Calculated properties

[PBE] tetragonal ordered Ga0.2Al0.8P (I-4), (100) facet, 13.1 Å film: computed bandgap energy = 0.9 eV
[PBEsol] trigonal Al2Ga3InN6 (P3m1), Mg replacing Al (site 2 of 2), 1 in 6: unit cell dimension a = 3.222 angstrom, c lattice constant = 15.82 angstrom, average distance from the dopant site to its 4 nearest neighbors = 2.075 angstrom, volume change per atom = 1.280 %
[PET-OMat-S (machine-learned potential)] monoclinic Mo2WHf5N8 (Pm): G_VRH = 190.5 GPa, VRH Young's modulus = 468.4 GPa, highest zone-center phonon frequency of the computed cell = 611.3 cm^-1, ΔH_mix relative to W3MoN4 (Pmn21) and Hf3MoN4 (Pmn21) = -60.07 meV/atom, VRH Poisson's ratio = 0.230, polycrystalline longitudinal elastic wave velocity vl = 6.505 km s⁻¹
[PBE] monoclinic ordered PdGe0.5Si0.5 (P2_1), (100) facet, 9.8 Å film: DOS within ~0.2 eV of EF = 0.345 states/eV per atom
[LDA] hexagonal Ru3YB2 (P6/mmm), Hf replacing Y, 1 in 6 (remark: doubtful: it includes the strain energy of another functional's geometry): substitution energy E_sub = 0.2 eV
[LDA] rutile germanium oxide, (100) facet, 6.6 Å film: ionisation energy = 8.8 eV
[optB88-vdW] GeC3 (P-4m2), neutral C vacancy (next to 2 C), 32-atom cell (remark: doubtful: the moment doesn't fit the electron count, so bands are partly filled on this k-mesh): computed width of the largest electronic gap close to EF = 0.439 eV, computed HOMO-LUMO gap = 0.000 eV
[PW91] wurtzite GaP (P63mc), (11-20) surface, 7.7 Å film: surface energy σ = 0.6 J/m^2; vs measured: GaP (zinc-blende, F-43m): surface energy = 1.9 J/m² ((110) face)
[PBE] monoclinic W3NbS5Se3 (Cm), two-dimensional crystal, 1 layer (remark: doubtful: it includes the strain energy of another functional's geometry): enthalpy of formation = -0.8 eV per atom
[rev-vdW-DF2] cubic palladium diselenide: DOS within ~0.4 eV of EF = 0.567 states/eV per atom
[HSE06@PBE] delafossite AgAlO2 (R-3m), (11-20) surface, 8.6 Å film: ionisation energy = 6.2 eV
[LDA] Hf2Si (I4/mcm): unit cell dimension a = 6.456 angstrom, c lattice constant = 5.111 angstrom, volumetric mass density = 12.01 g cm⁻³, average nearest-neighbor distance ⟨dNN⟩ = 2.686 angstrom, shortest interatomic distance d_min = 2.555 angstrom; vs measured: a = 6.48, c = 5.21 Å (tetragonal), density = 11.7 g/cm³ (tetragonal, calculated from lattice constants)